Computed values

compound	symmetry	functional	remark	formation energy referenced to the Cmc21 phases of Cs2Te3 and Cs2Se3 [meV per atom]
ordered Cs2Te1.5Se1.5	P1	WC	doubtful: it includes the strain energy of another functional's geometry	-35.12